First-principles data

Crystal; Space group; System; Method; Result
C4H8N10O8; P-1; 4.5 GPa; DFT-LDA; calculated E_g 2.22 eV
B4 Co1 Cr6 Fe1; Amm2; ε_biax = +1.6% in the (001) plane; PET-OMat-S (machine-learned potential); "energy relative to the unstrained structure 7.212 meV/atom; mean in-plane stress (negative in compression) 7.632 GPa"
Cr1 Fe1 Ir2; Pmmm; ε_biax = +1% in the (001) plane; DFT-LDA; "DOS near E_F (about ±0.2 eV) 1.116 states/eV per atom; average Fermi velocity 3.383 10⁵ m/s; spin polarization P close to the Fermi level 3.43 %; highest spin magnetic moment among all atomic sites 1.759 μB; magnetocrystalline anisotropy energy (positive for an easy axis) -0.185 meV/atom; uniaxial magnetocrystalline anisotropy constant K_u (positive for easy axis) -2.380 MJ/m³"
Ir1 Ni6 Pt1; P4/mmm; -; DFT-LDA; total magnetic moment per atom 0.43 μ_B/atom